| compound | system | theory | remark | result |
|---|---|---|---|---|
| near-interfacial V_In defect containing 3 added H atoms, a-HfO<sub>2</sub> on a-In<sub>2</sub>O<sub>3</sub> | 3.0 Å into the a-In<sub>2</sub>O<sub>3</sub> from interface 1 | r2SCAN | one site in one model; includes a wider rearrangement of the stack; not checked against measurements | passivation energy gain relative to 3 free H atoms (positive = bound), for charge +3 both with and without the added atoms 13.50 eV; passivation energy gain relative to 3 free H atoms (positive = bound), for charge +1 both with and without the added atoms 12.55 eV; passivation energy gain relative to 3 free H atoms (positive = bound), for charge 0 both with and without the added atoms 13.26 eV; E<sub>bind</sub>(3 H) referenced to free atoms, positive for binding, at E<sub>F</sub> = midgap of a-In<sub>2</sub>O<sub>3</sub> 13.14 eV; energy required to remove 3 H as free atoms, with E<sub>F</sub> at the CBM of amorphous In<sub>2</sub>O<sub>3</sub> 12.81 eV |
| a Ga vacancy with added 3 H near the interface of amorphous Al2O3 on amorphous InGaZnO4 | 2.2 Å into the amorphous InGaZnO4 from interface 1 | HSE06 | one site in one model; includes a wider rearrangement of the stack; not checked against measurements | passivation energy gain relative to 3 free H atoms (positive = bound), for charge +3 both with and without the added atoms 13.23 eV; passivation energy gain relative to 3 free H atoms (positive = bound), for charge +2 both with and without the added atoms 13.48 eV; passivation energy gain relative to 3 free H atoms (positive = bound), for charge +1 both with and without the added atoms 12.22 eV; E<sub>bind</sub>(3 H) referenced to free atoms, positive for binding, at E<sub>F</sub> = midgap of a-InGaZnO<sub>4</sub> 13.10 eV |
| Si vacancy containing 3 H atoms close to the interface between Si<sub>3</sub>N<sub>4</sub> and the underlying Si(001) | Si side of interface 1, d = 1.2 Å | HSE06 | one site in one model; the defect moves or rebonds away from this site; includes a wider rearrangement of the stack; a nearby site is lower; a lower state of another sort isn't counted; its depth differs with its charge; not checked against measurements | passivation energy gain relative to 3 free H atoms (positive = bound), for charge +1 both with and without the added atoms 9.91 eV |
| Si vacancy containing 3 H atoms close to the interface between Si<sub>2</sub>N<sub>2</sub>O and the underlying Si(001) | Si side of interface 1, d = 3.5 Å | HISS | one site in one model; a nearby site is lower; a lower state of another sort isn't counted; a broken-symmetry spin state; an unsure charge correction; not checked against measurements | passivation energy gain relative to 3 free H atoms (positive = bound), for charge +2 both with and without the added atoms 12.10 eV; passivation energy gain relative to 3 free H atoms (positive = bound), for charge -1 both with and without the added atoms 9.94 eV |